First-principles data

formula & symmetry & case & measured & method & theoretical electronic band gap [eV] \\
\hline
PbS2 & I4/mcm & - & - & HSE06 & 0.5 \\
TiTeH2 & R-3m & cell parameters taken from HfTeH2 & - & TM & 0.0 \\
TiNb2WP4 & Pmm2 & - & - & PBEsol & 0.0 \\
Cu2CdSiS2Te2 & C2 & - & - & PBEsol & 0.6 \\
BiAs3S6 & Pmc21 & - & - & DSH & 1.6 \\
Li3TaSSe3 & R3m & - & - & HSE06 & 3.6 \\
Au2CdSiTe4 & I-4 & - & - & HSE06 & 0.6 \\
LiLuNiSn & F-43m & - & - & HSE06 & 0.5 \\
CdO & Fm-3m & -1.6% biaxial strain in the (001) plane & unstrained CdO (Fm-3m): optical gap = 2.5 eV (direct) & WC & 0.0 \\
Mg2SiO4 & Fddd & - & Mg2SiO4 (forsterite, olivine, Pnma): band gap = 8.8 eV (approximate) & LDA & 4.1 \\
TaWVC3 & R3 & - & - & PBEsol & 0.0 \\
Mg4Zn2S3Se3 & P3m1 & - & - & CAM-B3LYP & 6.0 \\
Rh2Ni2Mg3In & Fmmm & (100) biaxial strain, ε = -3% & - & HSE03 & 0.0 \\
GaAsTe2 & R-3m & - & - & HSE06 & 0.0 \\
Rb3TeF & Pm-3m & +3% (001) biaxial strain, out-of-plane dimension fixed & - & rMGGAC & 3.2 \\
CsRbCd2P2 & P4mm & (001) biaxial strain, ε = +1.6% & - & rev-vdW-DF2 & 0.3 \\
WRu2Li & Fm-3m & - & - & r2SCAN-L & 0.0 \\
ordered Ga0.75Al0.25N & P3m1 & (0001) biaxial strain, ε = +2.4% & Ga0.75Al0.25N (alloy): optical gap = 4.2 eV (film, nanostructure, 10 K, approximate absorption edge, waveguide layer in GaN quantum dot heterostructure, photoluminescence excitation) & mBJ & 3.3 \\
ordered ZnSe0.5Te0.5 & P3m1 & - & ZnSe0.5Te0.5 (alloy, F-43m): band gap = 2.3 eV & PBEsol & 0.5 \\
ordered Hf0.75Ti0.25S2 & C2/m & - & - & GW (G₀W₀@r2SCAN) & 1.1 \\
cristobalite-type PNO & I212121 & +2% (010) biaxial strain, out-of-plane dimension fixed & - & WC & 5.1 \\
NbCoGa2 & P4/mmm & uniaxial ε_[100] = -3%, ε⊥ = 0 & - & SCAN+rVV10 & 0.0 \\
TaWC & Cm & - & - & HISS & 0.0 \\
LiRhS2 & P-3m1 & +4.5% shear strain between [0001] and [1-100] & - & DD-r2SCANH+SOC & 1.6 \\
Ca2LaTaO6 & R-3 & at 10 GPa & - & r2SCAN+SOC & 4.3 \\
Al2BP3 & Imm2 & +2.25% (001) biaxial strain, out-of-plane dimension fixed & - & r2SCAN & 1.2 \\
BeTa & Cmcm & - & - & PBEsol & 0.0 \\
SrCu3S3O & Pm & - & - & r2SCAN+D3(BJ)-ATM & 0.0 \\
Si & Ia-3 & +1% biaxial strain in the (110) plane & unstrained Si (BC8, Ia-3): band gap = 0.03 eV (direct) & PBEsol & 0.0 \\
Mg2Ag6B & Fm-3m & - & - & rSCAN & 0.0 \\
CsScCdF6 & P312 & - & - & DD-r2SCANH & 11.1 \\
RbK2OCl & P4/mbm & - & - & DSH & 4.4 \\